First-principles data

tetragonal Ga₂InSb₃(100) surface (I-4m2, no. 119), 6.6 Å slab by PET-OMat-S (machine-learned potential) → surface energy per unit area 0.4 J/m^2
tetragonal AsInLaZn₂(100) surface (P4/nmm, no. 129), 9.4 Å slab by PBE → surface energy per unit area 0.6 J/m^2
trigonal ordered Ga₀.₅Al₀.₅N(11-20) surface (P3m1, no. 156), 6.3 Å slab by PBE+D3(BJ) (remark: doubtful: it includes the strain energy of another functional's geometry) → surface energy per unit area 2.4 J/m^2
orthorhombic ordered Sc₀.₆In₀.₄N(010) surface (Immm, no. 71), 6.9 Å slab by RPBE (remark: doubtful: it includes the strain energy of another functional's geometry) → surface energy per unit area 0.6 J/m^2
monoclinic ordered HfSi₀.₅Sn₀.₅(010) surface (P2₁/m, no. 11), 5.9 Å slab by PBEsol → surface energy per unit area 1.6 J/m^2
tetragonal ordered K₀.₈Na₀.₂Cl(001) surface (I4/m, no. 87), 12.3 Å slab by PBEsol → surface energy per unit area 0.1 J/m^2
wurtzite MgS (P63mc), (10-10) surface, 7.0 Å film by MACE-MPA-0 (machine-learned potential) → surface energy per unit area 0.5 J/m^2
orthorhombic SiTi(010) surface (Cmmm, no. 65), 12.5 Å slab by PW91 (remark: doubtful: it includes the strain energy of another functional's geometry) → surface energy per unit area 1.1 J/m^2
orthorhombic Co₂FePt(110) surface (Pmmm, no. 47), 8.4 Å slab by PBE (remark: doubtful: it includes the strain energy of another functional's geometry) → surface energy per unit area 2.1 J/m^2
tetragonal AgCuO(100) surface (P4₃22, no. 95), 13.2 Å slab by PET-MAD-S 1.6 (machine-learned potential) → surface energy per unit area 0.9 J/m^2
rhombohedral ordered Ba₀.₅Sr₀.₅F₂(11-20) surface (R-3m, no. 166), 6.5 Å slab by PET-MAD-S 1.6 (machine-learned potential) → surface energy per unit area 0.6 J/m^2
monoclinic HfO2 (P21/c), (001) surface, 5.2 Å film by PW91 (remark: doubtful: it includes the strain energy of another functional's geometry) → surface energy per unit area 1.3 J/m^2
HfVO4 (Cmmm), (010) surface, 6.6 Å film by PET-OMat-S (machine-learned potential) → surface energy per unit area 0.7 J/m^2
GaN (R-3m), (11-20) surface, 9.4 Å film by PET-OMat-S (machine-learned potential) → surface energy per unit area 1.4 J/m^2
orthorhombic ordered Cd₀.₄Zn₀.₆Se₀.₈Te₀.₂(100) surface (Imm2, no. 44), 6.3 Å slab by PBE → surface energy per unit area 0.3 J/m^2
orthorhombic ordered Ta₀.₅Nb₀.₅(010) surface (Cmmm, no. 65), 9.3 Å slab by PBEsol → surface energy per unit area 2.4 J/m^2
RbTlTe (Pnma), (010) surface, 10.2 Å film by PBEsol → surface energy per unit area 0.2 J/m^2
epsilon-Cu₃Sb(100) surface, 4.3 Å slab by MACE-MPA-0 (machine-learned potential) → surface energy per unit area 0.7 J/m^2
orthorhombic FeSTe(100) surface (Pmn2₁, no. 31), 9.0 Å slab by PET-OMat-S (machine-learned potential) → surface energy per unit area 0.8 J/m^2
InP (P63/mmc), (10-10) surface, 10.1 Å film by LDA (remark: doubtful: it includes the strain energy of another functional's geometry) → surface energy per unit area 0.8 J/m^2 [measured: InP (F-43m): surface energy = 0.86 J/m² ((110) face, fracture surface energy)]
η-AuSn₄(001) surface (Ccce, no. 68), 6.7 Å slab by LDA (remark: doubtful: it includes the strain energy of another functional's geometry) → surface energy per unit area 0.6 J/m^2
rhombohedral ordered YSc₀.₅Al₀.₅N₂(11-20) surface (R3m, no. 160), 4.9 Å slab by PET-OMAD-S (machine-learned potential) → surface energy per unit area 2.5 J/m^2
hexagonal MoP(11-20) surface, 6.5 Å slab by SevenNet-0 (machine-learned potential) → surface energy per unit area 1.5 J/m^2
rhombohedral ordered Cd₀.₂Zn₀.₈Se(11-20) surface (R3m, no. 160), 8.1 Å slab by PET-OMat-S (machine-learned potential) → surface energy per unit area 0.3 J/m^2
cubic AgBa₂Sb(110) surface (Fm-3m, no. 225), 14.8 Å slab by revPBE+D3(BJ) (remark: doubtful: it includes the strain energy of another functional's geometry) → surface energy per unit area 0.7 J/m^2
2H delafossite AlAuO₂(11-20) surface, 7.3 Å slab by MACE-MPA-0 (machine-learned potential) → surface energy per unit area 1.2 J/m^2
Rh2O3(II)-type Al₂O₃(100) surface, 7.1 Å slab by LDA (remark: doubtful: it includes the strain energy of another functional's geometry) → surface energy per unit area 1.6 J/m^2 [measured: Al2O3 (phase not stated): mean surface energy = 0.905 J/m² (face)]
Heusler FeCo2Ge (Fm-3m), (110) surface, 4.1 Å film by PBE → surface energy per unit area 1.7 J/m^2
Hg2SeTe (P3m1), (11-20) surface, 4.5 Å film by PBEsol → surface energy per unit area 0.1 J/m^2
tetragonal Ag₂AlSbSr(100) surface (I4mm, no. 107), 6.7 Å slab by PET-OMat-S (machine-learned potential) → surface energy per unit area 0.7 J/m^2
monoclinic Ni₅Pt(100) surface (C2/m, no. 12), 18.4 Å slab by PBEsol → surface energy per unit area 2.5 J/m^2
CaAl2Ge2 (P-3m1), (10-11) surface, 13.0 Å film by PBEsol (remark: doubtful: it includes the strain energy of another functional's geometry) → surface energy per unit area 1.0 J/m^2